## SnSi2CGe2 [Imm2]
PET-OMat-S (machine-learned potential) results
heat of formation: 0.19 eV per atom

## 3R-MoSSe, sheet, 2 layers
r2SCAN results
remark: doubtful
ionisation energy: 5.97 eV

## orthorhombic Al₂ScYN₄ [Cmmm]
PBEsol results
remark: doubtful: the cell and its end members may not have kept one structure
mixing enthalpy with respect to Cmmm YSc₃N₄ and Cmmm YAl₃N₄: 158.4 meV atom⁻¹

## tetragonal NiRuSi₄ [P4/mmm]
PBEsol results
heat of formation: -0.43 eV per atom

## MnSe [C2/m], I substituting for Se, under +2% of biaxial strain in the (11-20) plane, 1 in 18
AM05 results
remark: doubtful: it includes the strain energy of another functional's geometry
ΔE_sub: 0.99 eV

## trigonal Sc₂YN₃(101̄0) surface [P3̄m1], 8.4 Å film
AM05 results
remark: doubtful: it includes the strain energy of another functional's geometry
surface energy: 3.25 J m⁻²

## hexagonal VSSe [P6₃mc], sheet, 4 layers
LDA results
density of states within about 0.2 eV of the Fermi energy: 0.777 states/eV per atom
spin polarization near E_F: -12.63 %
maximum local spin moment: 0.598 μ_B

## ScAgSn [P31m]
r2SCAN results
density of states within about 0.4 eV of the Fermi energy: 0.256 states/eV per atom